the (10-10) SnFrAs surface in P63mc, no. 186 (14.6 Å film) was studied in DFT-PBEsol, where its γ_surf equals 0.4 J/m2. Within hybrid DFT (HSE06), the (100) surface of CaMgIn in P4/nmm (13.4 Å film) (remark: doubtful: it includes the strain energy of another functional's geometry) is found to have a γ_surf of 0.8 J/m2.